Calculations on rhombohedral CaSn$_{2}$P$_{2}$ (R$\bar{3}$m, No. 166) with vdW-DF3-opt2 yield a Wulff-shape surface energy Σγ_hkl A$_{hkl}$/ΣA_hkl of 0.42 J m-2, a fractional area of the dominant set of symmetry-equivalent faces on the Wulff polyhedron of 43 %, a flatness of the Wulff construction of 1.85, an elongation of the equilibrium crystal habit of 1, a degree of sphericity of the equilibrium crystal habit of 0.82 and a 5 nm particle formation energy of -0.485 eV atom⁻¹.
Calculations on rhombohedral ordered Ta$_{0.2}$Nb$_{0.8}$C (R$\bar{3}$m, No. 166) with r2SCAN yield a Wulff-shape surface energy Σγ_hkl A$_{hkl}$/ΣA_hkl of 2.38 J m-2, a fractional area of the dominant set of symmetry-equivalent faces on the Wulff polyhedron of 29 %, a flatness of the Wulff construction of 1, an elongation of the equilibrium crystal habit of 1.26, a degree of sphericity of the equilibrium crystal habit of 0.92 and a 5 nm particle formation energy of -0.429 eV atom⁻¹.
With r2SCAN, we obtain for monoclinic Hf$_{4}$N$_{3}$ (C2/m, No. 12) a Wulff-shape surface energy Σγ_hkl A$_{hkl}$/ΣA_hkl of 1.78 J m-2, a fractional area of the dominant set of symmetry-equivalent faces on the Wulff polyhedron of 60.8 %, a flatness of the Wulff construction of 1.02, an elongation of the equilibrium crystal habit of 1.01, a degree of sphericity of the equilibrium crystal habit of 0.84 and a 5 nm particle formation energy of -1.445 eV atom⁻¹.
With PBEsol, we obtain for orthorhombic Sc$_{4}$HfN$_{5}$ (Immm, No. 71) a Wulff-shape surface energy Σγ_hkl A$_{hkl}$/ΣA_hkl of 1.457 J m-2, a flatness of the Wulff construction of 1, an elongation of the equilibrium crystal habit of 1, a degree of sphericity of the equilibrium crystal habit of 0.81 and a 5 nm particle formation energy of -1.948 eV atom⁻¹.